First-principles data

Within r²SCAN+D3(BJ), Se (R-3m) is found to have a density of 5.094 g/cm³, a mean distance to the nearest neighbour of 2.158 Å, a lattice constant a of 3.419 Å, a lattice constant c of 15.26 Å and a mean distance from the Se site to its first shell of neighbours of 2.158 Å. Experimentally, Se (hexagonal, P3121) has a density of 4.8 g/cm³ (300 K).